Relaxed structures from a DFT study of interstitial H near the interface of orthorhombic HfO2(100) on amorphous Al2O3

They can include metastable forms and reference structures, such as a clean host or a free molecule. Learned potentials proposed many of the starting structures, and made any amorphous part.

A periodic cell (Al54HHf50O181, charge +1), relaxed in HSE06:
286
Lattice="11.2608 0 0 0.0512 11.2991 0 0 0 24.4026" pbc="T T T"
O 7.091 3.947 0.05
O 6.192 1.58 0.093
O 1.38 3.399 0.146
O 3.616 8.144 0.112
O 7.474 8.683 0.127
O 4.496 10.729 0.093
O 4.681 4.468 0.234
O 8.592 6.099 0.155
O 10.053 10.05 0.369
O 8.944 2.179 0.473
O 11.092 6.457 0.52
O 1.821 10.958 0.528
Hf 6.407 11.049 0.932
Hf 1.902 1.661 1.115
Hf 8.834 4.241 1.127
Hf 4.136 6.36 1.05
Hf 11.061 8.326 1.208
Hf 1.069 5.06 1.404
Hf 9.843 0.622 1.54
Hf 5.525 3.018 1.453
Hf 7.525 7.192 1.499
Hf 3.246 9.691 1.456
O 3.766 1.796 1.818
O 8.152 10.902 1.969
O 10.601 4.024 2.07
O 1.539 8.552 2.069
O 5.903 6.162 2.233
O 9.43 7.9 2.404
O 0.434 1.145 2.481
O 2.801 5.623 2.512
O 5.089 10.171 2.456
O 7.298 3.4 2.551
O 6.05 1.198 2.679
O 3.855 7.959 2.716
O 1.633 3.38 2.754
O 8.341 5.642 2.774
O 10.553 10.23 2.828
O 0.4 6.349 3.118
O 7.095 8.506 3.115
O 2.66 10.873 3.133
O 9.376 1.754 3.213
O 4.884 3.921 3.224
Hf 4.338 0.626 3.695
Hf 8.785 9.619 3.676
Hf 11.113 2.877 3.753
Hf 6.579 5.098 3.837
Hf 2.115 7.389 3.763
Hf 7.533 1.823 4.059
Hf 3.066 4.06 4.095
Hf 9.851 6.332 4.06
Hf 5.316 8.605 4.072
Hf 0.815 10.845 4.082
O 3.169 1.998 4.62
O 0.949 8.808 4.646
O 7.7 11.055 4.625
O 9.968 4.302 4.666
O 5.441 6.567 4.707
O 0.155 1.281 5.111
O 2.412 5.804 5.114
O 9.184 8.073 5.069
O 4.679 10.351 5.1
O 6.913 3.523 5.177
O 5.779 1.287 5.337
O 1.301 3.531 5.371
O 8.063 5.8 5.358
O 3.545 8.08 5.352
O 10.326 10.327 5.394
O 8.796 2.017 5.825
O 4.312 4.268 5.847
O 11.07 6.542 5.811
O 6.584 8.816 5.808
O 2.074 11.04 5.833
Hf 1.944 1.774 6.365
Hf 8.707 4.058 6.382
Hf 4.205 6.326 6.378
Hf 10.957 8.591 6.358
Hf 6.48 10.851 6.354
Hf 9.939 0.602 6.694
Hf 5.474 2.846 6.722
Hf 0.956 5.113 6.701
Hf 7.717 7.379 6.69
Hf 3.249 9.646 6.712
O 3.765 1.684 7.285
O 10.525 3.959 7.306
O 6.042 6.218 7.263
O 1.521 8.534 7.281
O 8.278 10.768 7.296
O 0.461 1.107 7.715
O 2.725 5.633 7.698
O 9.488 7.917 7.736
O 7.245 3.387 7.761
O 5.04 10.152 7.771
O 6.128 1.127 7.997
O 1.614 3.356 8.001
O 8.406 5.629 7.965
O 3.884 7.905 7.966
O 10.614 10.147 7.983
O 0.381 6.253 8.44
O 9.376 1.739 8.479
O 4.902 3.935 8.486
O 7.15 8.462 8.456
O 2.692 10.738 8.488
Hf 4.373 0.55 8.999
Hf 11.077 2.827 9.002
Hf 6.595 5.112 8.992
Hf 2.104 7.356 8.956
Hf 8.821 9.672 9.027
Hf 3.089 3.97 9.323
Hf 9.821 6.378 9.302
Hf 0.824 10.759 9.265
Hf 7.573 1.823 9.39
Hf 5.36 8.513 9.374
O 5.337 6.475 9.828
O 3.197 1.933 9.907
O 0.924 8.763 9.899
O 10.104 4.354 10.028
O 7.682 11.096 9.963
O 2.408 5.702 10.213
O 0.191 1.176 10.284
O 6.98 3.554 10.366
O 9.219 8.094 10.384
O 8.044 5.82 10.525
O 4.712 10.279 10.486
O 1.318 3.425 10.638
O 3.485 8.002 10.62
O 10.249 10.393 10.581
O 5.726 1.308 10.662
O 6.7 8.826 11.02
O 8.869 2.028 11.148
O 11.035 6.637 11.111
O 4.324 4.215 11.209
O 2.089 10.866 11.173
Hf 1.872 1.545 11.475
Hf 8.63 4.118 11.643
Hf 4.048 6.23 11.604
Hf 10.973 8.721 11.597
Hf 0.752 5.064 11.684
Hf 6.485 10.787 11.659
Hf 7.81 7.349 11.934
Hf 9.981 0.614 12.142
Hf 5.359 2.718 12.121
Hf 3.35 9.479 12.057
O 5.857 6.747 12.331
O 3.415 1.984 12.688
O 10.51 4.121 12.664
O 2.267 5.756 12.73
O 8.379 10.632 12.684
O 1.45 8.455 12.751
O 0.411 1.646 12.902
O 7.1 3.35 12.934
O 8.304 5.651 13.09
O 9.614 8.032 13.084
O 11.047 10.299 13.054
O 6.048 0.891 13.162
O 5.154 9.726 13.182
O 3.755 7.606 13.348
O 7.328 8.182 13.822
O 2.824 10.382 13.846
O 9.4 1.979 13.891
Al 5.558 7.749 13.858
Al 10.939 2.965 13.979
Al 2.066 7.067 14.019
Al 8.614 9.441 14.039
Al 1.161 9.817 14.121
Al 2.963 2.804 14.172
O 4.432 3.733 14.187
O 1.422 3.603 14.319
Al 7.885 2.72 14.356
O 0.305 6.337 14.499
Al 7.617 5.724 14.722
Al 10.099 7.282 14.697
Al 6.379 0.305 14.774
O 5.871 6.075 14.791
Al 4.157 9.909 14.945
Al 4.438 5.143 15.202
O 1.63 8.385 15.247
O 7.716 10.47 15.238
O 2.745 5.809 15.349
O 9.969 8.985 15.349
O 2.837 1.572 15.434
O 7.974 4.125 15.422
H 3.727 1.153 15.526
O 6.974 1.765 15.467
Al 0.933 4.942 15.462
O 5.143 8.484 15.47
O 0.72 10.891 15.547
O 10.671 3.92 15.599
O 8.854 6.559 15.724
O 4.959 0.008 15.758
Al 1.802 0.55 16.525
Al 10.927 9.896 16.528
O 3.098 10.078 16.495
Al 9.261 4.014 16.655
Al 2.201 8.627 16.907
Al 8.153 10.259 16.936
O 4.405 4.848 16.953
Al 6.045 8.094 16.962
Al 7.302 1.964 17.165
O 9.048 2.32 17.233
O 1.175 5.206 17.248
O 7.779 8.594 17.303
O 6.585 6.433 17.414
O 9.761 10.868 17.39
Al 2.919 5.677 17.477
Al 4.375 10.951 17.529
O 0.572 1.293 17.631
O 7.241 0.278 17.744
Al 8.492 6.867 17.671
O 3.104 7.403 17.733
O 0.707 9.158 17.758
O 2.9 0.715 17.908
O 6.408 3.189 17.868
Al 5.909 4.826 17.899
O 5.264 9.376 17.874
O 8.9 5.077 18.001
Al 10.148 1.215 18.096
O 10.279 7.142 18.232
Al 0.212 5.855 18.593
O 5.059 0.213 19.066
Al 1.673 1.125 19.159
O 3.111 5.372 19.293
Al 0.041 8.337 19.277
Al 6.915 0.093 19.485
O 1.219 7.013 19.453
Al 4.988 9.241 19.599
O 10.178 2.095 19.678
O 1.665 2.876 19.686
O 5.848 4.93 19.661
O 7.94 6.814 19.707
O 10.795 4.737 19.763
Al 3.054 7.258 19.76
O 4.969 7.492 19.844
O 3.207 9.211 19.815
O 0.549 11.169 19.931
O 8.733 0.166 20.049
Al 8.99 5.142 19.951
O 9.79 8.89 20.116
Al 3.049 3.896 20.219
O 6.78 1.631 20.34
O 4.436 2.838 20.302
O 8.103 3.685 20.3
Al 6.269 6.46 20.328
O 6.447 9.941 20.342
Al 0.075 3.199 20.374
O 2.751 0.594 20.532
Al 4.445 1.089 20.454
Al 6.261 3.375 20.469
Al 8.582 1.964 20.601
Al 10.235 10.569 20.647
Al 2.054 10.239 20.739
O 0.818 8.941 20.951
Al 8.869 7.692 21.129
O 9.272 5.992 21.555
O 3.018 7.171 21.781
O 2.508 4.29 21.909
O 5.006 0.294 21.957
O 7.719 8.692 22.05
O 0.218 2.746 22.077
O 6.379 6.242 22.063
Al 6.328 10.248 22.093
O 6.21 3.504 22.275
O 8.721 2.061 22.371
O 0.467 6.344 22.42
Al 0.282 8.102 22.389
O 2.772 10.08 22.41
O 10.29 10.551 22.395
O 5.278 8.867 22.537
Al 2.124 5.893 22.628
Al 3.579 8.535 22.794
Al 1.789 2.975 22.886
O 9.836 7.979 22.888
Al 3.647 0.15 23.101
Al 6.561 7.755 23.106
Al 10.023 5.998 23.279
O 2.736 1.61 23.395
Al 7.28 2.475 23.378
Al 10.156 2.471 23.394
Al 6.03 4.962 23.391
Al 8.822 9.562 23.395
O 7.42 10.848 23.381
O 10.007 4.221 23.762
O 0.829 8.91 23.82
Al 0.277 10.655 23.796
O 11.123 1.114 24.217
O 5.901 6.657 24.323
O 2.426 5.819 24.35

A periodic cell (Al54HHf50O181, net moment 1 μB), relaxed in HSE06:
286
Lattice="11.2608 0 0 0.0512 11.2991 0 0 0 24.4026" pbc="T T T"
O 7.094 3.964 0.045
O 6.191 1.598 0.088
O 1.38 3.413 0.142
O 3.613 8.161 0.109
O 7.483 8.688 0.119
O 4.496 10.744 0.091
O 4.681 4.484 0.229
O 8.595 6.11 0.157
O 10.054 10.06 0.366
O 8.942 2.192 0.469
O 11.094 6.472 0.518
O 1.823 10.974 0.523
Hf 6.406 11.072 0.937
Hf 4.138 6.378 1.05
Hf 1.903 1.678 1.115
Hf 8.835 4.254 1.132
Hf 11.064 8.34 1.212
Hf 1.072 5.077 1.405
Hf 9.846 0.634 1.541
Hf 5.527 3.037 1.453
Hf 7.53 7.207 1.502
Hf 3.25 9.707 1.459
O 3.768 1.814 1.809
O 8.154 10.918 1.96
O 10.606 4.036 2.065
O 1.545 8.567 2.064
O 5.909 6.171 2.225
O 9.434 7.916 2.405
O 0.44 1.16 2.482
O 7.303 3.415 2.546
O 2.805 5.641 2.508
O 5.093 10.19 2.454
O 6.051 1.216 2.674
O 1.638 3.396 2.747
O 3.862 7.977 2.712
O 8.347 5.659 2.775
O 10.558 10.247 2.823
O 0.404 6.367 3.114
O 7.099 8.523 3.11
O 2.665 10.89 3.132
O 9.382 1.769 3.207
O 4.887 3.937 3.217
Hf 4.343 0.643 3.702
Hf 8.793 9.635 3.683
Hf 11.12 2.894 3.756
Hf 6.584 5.116 3.84
Hf 2.121 7.41 3.768
Hf 7.54 1.838 4.062
Hf 3.07 4.078 4.097
Hf 9.858 6.35 4.071
Hf 5.321 8.624 4.077
Hf 0.818 10.866 4.09
O 3.171 2.016 4.617
O 0.952 8.829 4.639
O 7.698 11.071 4.614
O 9.972 4.318 4.66
O 5.445 6.585 4.697
O 0.159 1.302 5.118
O 2.416 5.823 5.108
O 9.189 8.093 5.07
O 4.683 10.371 5.099
O 6.917 3.539 5.169
O 5.784 1.305 5.33
O 3.554 8.097 5.347
O 1.304 3.553 5.361
O 8.07 5.815 5.358
O 10.326 10.349 5.381
O 8.799 2.029 5.817
O 4.319 4.287 5.834
O 11.074 6.563 5.81
O 6.592 8.833 5.802
O 2.069 11.057 5.838
Hf 1.945 1.798 6.376
Hf 8.712 4.069 6.387
Hf 4.211 6.348 6.381
Hf 10.966 8.625 6.372
Hf 6.486 10.869 6.361
Hf 9.946 0.613 6.712
Hf 5.48 2.864 6.721
Hf 0.964 5.135 6.703
Hf 7.726 7.402 6.697
Hf 3.249 9.664 6.728
O 3.769 1.696 7.277
O 10.533 3.978 7.301
O 6.051 6.246 7.251
O 1.534 8.519 7.259
O 8.287 10.775 7.285
O 0.462 1.148 7.738
O 7.247 3.408 7.747
O 2.732 5.658 7.688
O 9.506 7.934 7.736
O 5.063 10.159 7.767
O 6.126 1.143 7.989
O 1.639 3.378 7.975
O 8.412 5.648 7.962
O 3.893 7.921 7.966
O 10.641 10.187 7.971
O 0.385 6.255 8.446
O 9.365 1.762 8.467
O 4.912 3.984 8.453
O 7.165 8.47 8.458
O 2.718 10.721 8.487
Hf 4.369 0.562 9
Hf 11.09 2.832 8.993
Hf 6.601 5.135 8.988
Hf 2.102 7.386 8.96
Hf 8.864 9.68 9.022
Hf 3.111 4.008 9.308
Hf 9.825 6.373 9.312
Hf 7.572 1.828 9.401
Hf 5.37 8.536 9.374
Hf 0.849 10.846 9.355
O 5.342 6.497 9.823
O 3.347 2.034 9.932
O 0.939 8.768 9.907
O 7.693 11.084 9.941
O 10.081 4.349 10.021
O 2.415 5.727 10.21
O 6.963 3.576 10.343
O 11.222 1.229 10.409
O 9.218 8.089 10.383
O 8.04 5.827 10.531
O 4.704 10.299 10.497
O 1.312 3.442 10.565
O 3.493 8.025 10.623
O 10.252 10.366 10.578
O 5.77 1.296 10.653
O 6.685 8.823 11.028
O 11.04 6.631 11.115
O 8.767 2.027 11.183
O 4.334 4.256 11.215
O 2.039 10.828 11.24
Hf 1.84 1.557 11.349
Hf 8.606 4.108 11.646
Hf 4.047 6.25 11.603
Hf 10.98 8.721 11.592
Hf 0.758 5.059 11.673
Hf 6.514 10.793 11.655
Hf 7.807 7.353 11.937
Hf 10.008 0.646 12.125
Hf 5.322 2.701 12.087
Hf 3.35 9.488 12.06
O 5.859 6.748 12.337
O 3.407 1.969 12.628
O 10.513 4.122 12.645
O 2.263 5.766 12.727
O 8.367 10.606 12.663
O 1.449 8.455 12.776
O 0.417 1.647 12.908
O 7.047 3.377 12.934
O 8.308 5.649 13.097
O 9.607 8.02 13.077
O 11.019 10.284 13.065
O 6.054 0.891 13.152
O 5.142 9.727 13.213
O 3.752 7.612 13.347
O 7.325 8.172 13.84
O 9.385 2.011 13.871
Al 5.554 7.736 13.866
O 2.811 10.405 13.889
Al 10.948 2.964 13.963
Al 2.068 7.065 14.024
Al 8.625 9.44 14.025
Al 2.923 2.756 14.123
Al 1.131 9.789 14.128
O 4.387 3.681 14.222
Al 7.854 2.719 14.333
O 1.423 3.638 14.304
H 2.701 0.585 14.5
O 0.3 6.343 14.509
Al 7.598 5.706 14.716
Al 10.073 7.257 14.684
Al 6.377 0.295 14.762
O 5.852 6.039 14.782
Al 4.181 9.89 14.966
O 2.586 1.344 15.138
Al 4.421 5.105 15.202
O 7.747 10.482 15.225
O 1.659 8.374 15.259
O 7.959 4.112 15.423
O 2.745 5.81 15.364
O 9.96 8.946 15.355
O 6.968 1.759 15.46
Al 0.927 4.944 15.459
O 5.114 8.433 15.486
O 10.671 3.92 15.597
O 0.688 10.83 15.566
O 8.838 6.536 15.728
O 5.073 11.222 15.773
Al 1.797 0.507 16.512
Al 10.902 9.852 16.545
O 3.076 10.107 16.525
Al 9.255 4.009 16.642
Al 2.204 8.636 16.918
Al 8.138 10.257 16.926
O 4.399 4.837 16.96
Al 6.031 8.092 16.974
Al 7.3 1.966 17.15
O 9.049 2.313 17.226
O 1.171 5.205 17.25
O 7.769 8.591 17.3
O 6.576 6.43 17.417
O 9.749 10.843 17.406
Al 2.915 5.682 17.463
Al 4.394 11.015 17.48
O 0.568 1.259 17.626
O 7.246 0.284 17.745
Al 8.484 6.859 17.656
O 3.098 7.405 17.745
O 2.934 0.836 17.837
O 0.702 9.141 17.775
O 6.415 3.186 17.88
Al 5.905 4.821 17.898
O 5.255 9.391 17.865
O 8.892 5.069 17.997
Al 10.143 1.201 18.086
O 10.27 7.135 18.237
Al 0.208 5.85 18.593
O 5.055 0.223 19.052
Al 1.693 1.142 19.123
O 3.111 5.378 19.289
Al 11.296 8.328 19.285
Al 6.911 0.096 19.48
O 1.21 7.003 19.466
Al 4.97 9.261 19.58
O 10.169 2.088 19.669
O 1.66 2.883 19.679
O 5.845 4.937 19.661
O 7.935 6.816 19.706
O 10.787 4.732 19.761
Al 3.05 7.261 19.751
O 4.965 7.508 19.839
O 3.193 9.213 19.811
Al 8.984 5.144 19.945
O 0.554 11.18 19.931
O 8.723 0.164 20.062
O 9.787 8.893 20.116
Al 3.044 3.904 20.214
O 6.77 1.633 20.343
O 4.432 2.848 20.304
O 8.101 3.686 20.3
Al 6.262 6.471 20.322
O 6.43 9.951 20.339
Al 4.451 1.099 20.444
Al 0.067 3.191 20.365
O 2.76 0.593 20.489
Al 6.259 3.382 20.465
Al 8.576 1.963 20.599
Al 10.237 10.574 20.644
Al 2.045 10.251 20.728
O 0.812 8.948 20.95
Al 8.863 7.696 21.125
O 9.271 5.997 21.552
O 3.018 7.181 21.781
O 2.502 4.301 21.904
O 4.998 0.306 21.953
O 7.715 8.702 22.042
O 0.213 2.751 22.072
O 6.374 6.255 22.058
Al 6.322 10.26 22.09
O 6.21 3.517 22.272
O 8.719 2.07 22.369
O 0.465 6.354 22.421
Al 0.278 8.112 22.39
O 2.768 10.097 22.4
O 10.292 10.56 22.393
O 5.275 8.88 22.54
Al 2.123 5.904 22.626
Al 3.574 8.55 22.791
Al 1.782 2.988 22.882
O 9.832 7.988 22.883
Al 3.644 0.162 23.101
Al 6.56 7.768 23.103
Al 10.022 6.008 23.279
O 2.732 1.622 23.382
Al 7.281 2.492 23.377
Al 10.152 2.482 23.393
Al 6.029 4.976 23.389
Al 8.819 9.571 23.393
O 7.415 10.856 23.378
O 10.007 4.232 23.759
O 0.83 8.922 23.817
Al 0.277 10.667 23.794
O 11.121 1.126 24.215
O 2.428 5.833 24.348
O 5.9 6.671 24.318

A periodic cell (Al54HHf50O181, charge -1), relaxed in HSE06:
286
Lattice="11.2608 0 0 0.0512 11.2991 0 0 0 24.4026" pbc="T T T"
O 7.091 3.953 0.039
O 6.178 1.594 0.087
O 3.609 8.15 0.109
O 7.494 8.665 0.111
O 4.488 10.74 0.088
O 1.378 3.399 0.154
O 4.679 4.477 0.233
O 8.593 6.092 0.162
O 10.049 10.045 0.371
O 8.953 2.181 0.496
O 11.091 6.459 0.526
O 1.815 10.958 0.524
Hf 6.397 11.069 0.943
Hf 1.901 1.66 1.119
Hf 8.832 4.235 1.14
Hf 4.135 6.37 1.057
Hf 11.062 8.326 1.217
Hf 1.071 5.064 1.417
Hf 9.842 0.619 1.548
Hf 5.521 3.031 1.46
Hf 7.53 7.191 1.503
Hf 3.247 9.697 1.458
O 3.766 1.807 1.807
O 8.148 10.902 1.959
O 10.604 4.03 2.075
O 1.546 8.553 2.066
O 5.911 6.151 2.225
O 9.433 7.901 2.405
O 5.092 10.176 2.445
O 0.436 1.146 2.482
O 7.299 3.403 2.547
O 2.807 5.625 2.515
O 6.048 1.206 2.675
O 3.863 7.963 2.711
O 1.634 3.384 2.759
O 8.345 5.644 2.779
O 10.553 10.231 2.832
O 0.407 6.355 3.116
O 7.098 8.51 3.105
O 2.661 10.88 3.127
O 9.38 1.755 3.216
O 4.886 3.924 3.224
Hf 4.343 0.628 3.708
Hf 8.79 9.616 3.69
Hf 11.12 2.876 3.766
Hf 2.124 7.394 3.775
Hf 6.585 5.102 3.851
Hf 7.537 1.829 4.072
Hf 3.071 4.062 4.11
Hf 9.862 6.327 4.074
Hf 5.325 8.606 4.082
Hf 0.816 10.847 4.098
O 3.173 1.999 4.618
O 0.952 8.809 4.639
O 7.704 11.06 4.612
O 9.975 4.3 4.663
O 5.442 6.569 4.697
O 0.158 1.284 5.114
O 2.418 5.808 5.112
O 9.194 8.071 5.067
O 4.685 10.352 5.083
O 6.918 3.526 5.173
O 5.783 1.29 5.333
O 3.553 8.085 5.347
O 1.316 3.528 5.378
O 8.076 5.797 5.359
O 10.334 10.327 5.396
O 8.796 2.014 5.825
O 4.321 4.273 5.841
O 11.079 6.537 5.811
O 6.603 8.815 5.794
O 2.081 11.044 5.831
Hf 1.947 1.777 6.392
Hf 8.724 4.059 6.409
Hf 4.209 6.332 6.391
Hf 10.961 8.59 6.38
Hf 6.488 10.854 6.362
Hf 9.938 0.605 6.719
Hf 5.473 2.85 6.74
Hf 0.963 5.105 6.726
Hf 7.741 7.375 6.706
Hf 3.246 9.648 6.729
O 3.772 1.675 7.28
O 10.547 3.935 7.294
O 6.054 6.219 7.251
O 1.531 8.53 7.266
O 8.279 10.767 7.292
O 0.473 1.095 7.716
O 7.248 3.393 7.745
O 2.739 5.635 7.695
O 9.507 7.903 7.739
O 5.043 10.161 7.732
O 6.138 1.131 7.989
O 1.63 3.355 8.027
O 8.425 5.632 7.968
O 3.896 7.906 7.954
O 10.588 10.144 7.977
O 0.401 6.218 8.439
O 7.168 8.466 8.433
O 9.397 1.734 8.482
O 4.895 3.929 8.487
O 2.696 10.725 8.51
Hf 4.402 0.546 9.015
Hf 6.606 5.117 9
Hf 2.124 7.335 8.98
Hf 11.113 2.821 9.059
Hf 8.814 9.662 9.063
Hf 0.804 10.736 9.265
Hf 7.591 1.826 9.404
Hf 3.094 3.96 9.398
Hf 9.87 6.353 9.35
Hf 5.381 8.508 9.365
O 5.354 6.491 9.819
O 0.84 8.672 9.815
O 3.179 1.893 9.918
O 7.679 11.111 9.943
O 10.054 4.324 9.982
O 2.439 5.709 10.229
O 0.236 1.178 10.294
O 7.007 3.57 10.327
O 9.273 8.078 10.392
O 4.782 10.24 10.378
O 8.039 5.851 10.516
O 3.49 8.052 10.618
O 10.243 10.384 10.585
O 5.726 1.343 10.663
O 1.346 3.422 10.704
O 6.766 8.855 10.985
O 8.866 2.021 11.141
O 4.378 4.264 11.191
O 11.075 6.563 11.182
O 1.766 10.644 11.164
Hf 1.992 1.351 11.538
Hf 8.607 4.138 11.624
Hf 4.077 6.3 11.612
Hf 11.049 8.719 11.607
Hf 6.463 10.819 11.668
H 3.635 0.21 11.919
Hf 0.822 4.993 11.867
Hf 7.856 7.392 11.936
Hf 10.007 0.617 12.125
Hf 3.354 9.618 12.057
Hf 5.308 2.742 12.186
O 5.887 6.818 12.328
O 10.414 4.075 12.629
O 8.373 10.672 12.647
O 3.356 2.223 12.716
O 2.361 5.899 12.72
O 1.46 8.49 12.799
O 0.449 1.608 12.898
O 7.098 3.383 12.931
O 8.316 5.686 13.071
O 9.658 8.068 13.081
O 11 10.302 13.127
O 6.062 0.944 13.166
O 5.226 9.77 13.184
O 3.802 7.701 13.406
Al 5.616 7.826 13.846
O 7.392 8.238 13.807
O 9.417 1.944 13.886
Al 10.954 2.945 13.915
O 1.337 3.909 13.909
O 2.823 10.396 13.901
Al 2.099 7.153 14.018
Al 8.676 9.512 14.009
Al 2.88 3.002 14.188
O 4.441 3.833 14.169
Al 1.158 9.864 14.177
Al 7.906 2.714 14.324
O 0.304 6.365 14.459
Al 7.662 5.73 14.703
Al 10.131 7.345 14.697
Al 6.367 0.328 14.776
O 5.933 6.11 14.793
Al 4.19 9.917 14.97
Al 4.481 5.213 15.197
O 7.768 10.531 15.216
O 1.561 8.398 15.29
O 8.052 4.128 15.389
Al 0.935 4.966 15.391
O 2.748 5.817 15.362
O 9.996 9.029 15.382
O 6.973 1.802 15.454
O 2.334 2.14 15.522
O 5.252 8.51 15.468
O 10.756 3.85 15.572
O 0.769 10.954 15.618
O 8.896 6.575 15.713
O 5.05 11.289 15.772
Al 1.666 0.922 16.468
O 3.228 9.913 16.507
Al 9.325 3.989 16.625
Al 10.979 9.931 16.566
O 4.438 4.905 16.946
Al 2.201 8.621 16.93
Al 8.188 10.276 16.906
Al 6.104 8.124 16.959
Al 7.289 1.986 17.146
O 9.036 2.331 17.245
O 1.147 5.221 17.211
O 7.836 8.608 17.294
Al 2.902 5.657 17.442
O 6.633 6.449 17.425
O 9.782 10.873 17.425
Al 4.338 10.969 17.454
Al 8.53 6.865 17.625
O 7.278 0.3 17.73
O 0.482 1.405 17.721
O 2.795 0.664 17.82
O 3.071 7.371 17.766
O 0.717 9.153 17.804
O 6.418 3.211 17.887
Al 5.925 4.852 17.894
O 5.333 9.387 17.9
O 8.95 5.068 17.971
Al 10.08 1.219 18.153
O 10.282 7.141 18.242
Al 0.204 5.839 18.581
O 5.038 0.288 18.984
Al 1.646 1.095 19.137
O 3.083 5.337 19.276
Al 0.039 8.321 19.288
Al 6.869 0.101 19.442
O 1.197 6.981 19.485
Al 4.971 9.205 19.58
O 10.13 2.091 19.737
O 1.655 2.843 19.725
O 5.83 4.937 19.659
O 7.946 6.794 19.721
Al 3.037 7.227 19.733
O 10.794 4.72 19.763
O 3.199 9.184 19.819
Al 8.991 5.133 19.941
O 4.96 7.468 19.855
O 0.529 11.16 19.955
O 8.701 0.16 20.05
O 9.788 8.879 20.128
Al 3.026 3.881 20.22
O 6.752 1.627 20.346
O 4.419 2.836 20.304
O 8.079 3.689 20.303
Al 6.274 6.454 20.33
O 6.385 9.979 20.341
Al 4.436 1.084 20.421
Al 0.06 3.181 20.384
Al 6.236 3.377 20.447
O 2.752 0.562 20.486
Al 8.543 1.96 20.62
Al 10.207 10.566 20.646
Al 2.045 10.222 20.727
O 0.817 8.925 20.961
Al 8.867 7.677 21.132
O 9.279 5.977 21.56
O 3.019 7.159 21.791
O 2.497 4.286 21.917
O 4.983 0.312 21.95
O 7.711 8.698 22.029
O 0.198 2.746 22.093
O 6.386 6.247 22.067
Al 6.304 10.266 22.09
O 6.182 3.52 22.263
O 8.689 2.063 22.389
O 0.464 6.335 22.436
Al 0.274 8.091 22.393
O 2.765 10.079 22.403
O 10.265 10.548 22.397
O 5.273 8.873 22.543
Al 2.123 5.889 22.636
Al 3.573 8.533 22.788
Al 1.77 2.976 22.89
O 9.826 7.971 22.885
Al 3.633 0.152 23.095
Al 6.562 7.765 23.103
Al 10.019 5.99 23.285
O 2.717 1.607 23.386
Al 7.237 2.494 23.36
Al 10.136 2.467 23.406
Al 6.023 4.975 23.392
Al 8.812 9.559 23.39
O 7.399 10.842 23.384
O 10.002 4.216 23.77
O 0.82 8.909 23.818
Al 0.265 10.651 23.794
O 11.112 1.107 24.215
O 5.893 6.669 24.319
O 2.425 5.82 24.359
